Calculated properties

We ran PBEsol+SOC on Li3SmBi2 (P-3m1) and found that its theoretical energy gap is 0.00 eV.
We ran DFT-HSE06 on orthorhombic Sr$_2$HgAsSb(010) (Cmc2$_1$) (16.7 Å film) and found that its theoretical energy gap is 0.70 eV.